polar o-ZrO2 with 12.5% of the cations replaced by Ti, uniform switching through the tetragonal structure, (111) film, ε_biax = -2%, one quasirandom Zr28Ti4O64 cell by r²SCAN (remark: the same calculation in r2SCAN+rVV10 missed its lab check; the tetragonal structure is distorted; real films switch at far lower fields) => ideal coercive field from the steepest point of the switching energy profile, forward 12.0 MV/cm, backward-switching intrinsic E_c, from the steepest gradient of the energy–polarization path 8.5 MV/cm
otherwise H-covered 3C-SiC(001)-2×1, reaction SiCl3CH3(g) → SiCl2CH3* + Cl* (dissociative adsorption) at the two atoms of one dimer (bare Si and bare Si), 1.52 nm² cell by r²SCAN+rVV10 => d(Si–Si) at the TS (bond formed) 3.35 Å, R(Cl-Si) in the transition-state geometry, new bond 2.28 Å, TS bond length of the Si–Cl bond that is cleaved 2.25 Å, lower bound on the imaginary frequency of the transition state 79 1/cm
AlCl3 on NiAl(110) (Al/Ni termination) precovered by N,N′-diisopropylacetamidinate at 1.2 per nm², 1.64 nm² cell, iPr-amd: N,N'-diisopropylacetamidinate by RPBE//rev-vdW-DF2 (remark: the same calculation in rev-vdW-DF2 missed its lab check on clean surfaces; the clean surface's cell may differ in width) => ΔΔE_ads vs. clean surface (positive = weaker binding) 1.11 eV
LaAlO3 (amorphous), reaction Al-O + H2O → Al-OH + H-O of one molecule with one Al-O bond, at one 1.71 Å bond of the attacked AlO4 unit, selected for low transition-state energy, the leaving O bound to 1 Al and 2 La at 128° and 130° from the bond by r²SCAN+rVV10 (remark: not checked against measurements; a learned potential made the glass; other bonds change too; the search is unsure in glasses with a metal; includes a lasting rearrangement of the glass) => reactant complex energy with respect to the isolated molecule and the empty glass -0.28 eV
H interstitial in amorphous In-Si-Zn-O (In:Si:Zn = 3:1:2), 6-site average, 2 In and 1 Zn neighboring the hydroxyl O, E_F = E_C, ½H2 reference by HSE06 (remark: a learned potential made the glass; not checked against measurements) => formation energy in charge state +1 -0.72 eV
amorphous indium-zinc oxide (1:2 In:Zn), In atom (bonded to 6 O at 2.12 to 2.26 Å), quenched sample no. 4, free of defects by r²SCAN with semicore states (remark: such values missed their lab check, which had only other elements; a learned potential made the glass) => ¹¹⁵In nuclear quadrupole coupling constant (C_Q) -187 MHz
am-SiO2 with a surface OH concentration of 4.1 per nm², surface O atom (bonded to H and Si, and to Al of the adsorbate; donating an H bond to O; 0.9 Å below the adsorbate-free surface's top heavy atom) beside the adsorbed product of the step O-H* + AlMe2(OiPr) → O-AlMe(OiPr)* + CH4, adsorbed at a surface density of 0.69 × 10¹⁴ per cm² by r²SCAN on r²SCAN+rVV10 geometries (remark: one small patch, and a learned potential made the glass; the surface is metastable, as it has a lower form; the product may have lower forms) => initial-state Bader charge of O (no core hole) -1.54 e, q_Bader(O) with the core hole (hole charge included) -0.91 e
transition state of the gas-phase abstraction MoH2Cp2 + F → MoHCp2 + HF, via the spin-doublet route by ωB97X-D3(BJ) => absolute value of the imaginary frequency 678 1/cm, Mo–F bond length (additional bond between the reactants) 2.60 Å, bond order (Mayer) of the additional Mo···F bonding interaction between the reactants 0.36, Hirshfeld group charge Q of the atoms originating from the first reactant 0.44 e, α minus β electron population on the first reactant's atoms 0.83